At the DFT-r2SCAN level, YMg14Ni intermetallic (Amm2, no. 38) shows a ρλ figure of merit along the worst transport axis of 28.1 ×10⁻¹⁶ Ω m².

According to DFT-r2SCAN, Y4Au3Zn intermetallic (Pmm2, no. 25) has a ρλ figure of merit along the worst transport axis of 27.5 ×10⁻¹⁶ Ω m².

According to DFT-r2SCAN, Pd8Cu2Sb (C2/m) has a ρλ figure of merit along the worst transport axis of 18.6 ×10⁻¹⁶ Ω m².

According to DFT-r2SCAN, Y3GaAl3 intermetallic (Imm2, no. 44) has a ρλ figure of merit along the worst transport axis of 39.6 ×10⁻¹⁶ Ω m² and a current spin polarisation P of 23 %.